HSE gives ordered Sr0.2Ca0.8Ag in P4/mmm (-0.5% equibiaxial strain in (001)) a calculated energy band gap of 0.0 eV.
LAK gives BaIrPtO6 in P312 a calculated energy band gap of 0.4 eV.
GGA-PBEsol gives In3BN4 in Imm2 a calculated energy band gap of 0.0 eV.
HSE gives CdCu2GeSe2Te2 in P1 (P1 ordered phase, 50% dissimilar pairs) a calculated energy band gap of 0.0 eV.